Computed values

the niobium molybdenum silicide Nb₃MoSi₈ (P2/m) was studied in DFT-PBE, where its E_form equals -0.46 eV atom⁻¹.